Compound, Space group, System, Theory, Remark, Lowest optical phonon at the zone centre (negative if imaginary) [cm⁻¹]
Ti4Si2SnPb, P2/m, -, DFT (PBEsol), -, 54.04
InSTe2Y4, No. 139, -, PET-OMat-S (machine-learned potential), -, 46.68
Pd2Tl3Y, No. 191, -, PET-OMAD-S (machine-learned potential), -, -53.84
BiCl5La2Na2, No. 139, -, PET-OMat-S+D3(BJ) (machine-learned potential), -, -35.84
Nb8Ni3Au, C2/m, -, DFT (PBEsol), -, 87.68
CH3Cl, No. 14, -, rVV10, "doubtful: the cells may differ in a second way, such as a distortion that only some of them made, so their differences needn't come from the stated change", -71.10
AlIrLu, No. 189, -2.4% biaxial strain in the (0001) plane, r2SCAN meta-GGA, -, 74.70
SSe3Ti4, No. 5, -, PET-OMat-S (machine-learned potential), -, 135.0